{"compound": "tetragonal Y2CuNi3Ge4", "space_group": "P-4m2, tetragonal", "system": "As_{Ge} (site 2 of 3), 1 out of 12", "method": "HSE06", "density of states within about 0.4 eV of the Fermi energy [states/eV per atom]": 0.324}
{"compound": "LiNbO3-type magnesium metastannate(11-20)", "system": "d_slab = 5.3 Å", "method": "HSEsol", "ionization energy [eV]": 7.5}
{"compound": "tetragonal SrPd2Au4(100)", "space_group": "I4/mmm, tetragonal", "system": "d_slab = 7.0 Å", "method": "r2SCAN+SOC", "remark": "doubtful: it includes the strain energy of another functional's geometry", "specific surface energy [J/m2]": 1.1}
{"compound": "orthorhombic TiNiGe", "space_group": "Pnma, orthorhombic", "method": "PBEsol", "volume [A^3/atom]": 14}